Computed values

1. Ge<sub>3</sub>Te<sub>4</sub> in Cmmm: HSE06 hybrid DFT calculated E<sub>g</sub> 0.00 eV
2. Na<sub>3</sub>ScBr<sub>6</sub> in P-31c: HSE06 hybrid DFT calculated E<sub>g</sub> 4.87 eV
3. Nb<sub>5</sub>Al<sub>2</sub>C<sub>3</sub> in R-3m: r2SCAN meta-GGA calculated E<sub>g</sub> 0.00 eV
4. Al<sub>2</sub>SeS in P3m1: HSE06 hybrid DFT calculated E<sub>g</sub> 0.98 eV
5. Mg<sub>2</sub>Zn<sub>3</sub>SeS<sub>4</sub> in I-4m2: r2SCAN meta-GGA calculated E<sub>g</sub> 2.96 eV
6. V2O3(SeO4)2 in C2/c: HSE06 hybrid DFT calculated E<sub>g</sub> 3.80 eV
7. Ga<sub>2</sub>SbP in I-42d: HSE06+D3 calculated E<sub>g</sub> 1.59 eV
8. La3AlO6 in Cmc21: HSE06 hybrid DFT calculated E<sub>g</sub> 5.84 eV